tetragonal NbWCr<sub>2</sub>N<sub>2</sub>(100) surface (P4/nmm, #129), 4.5 Å slab
functional: PBE
remark: doubtful
work function φ: 4.26 eV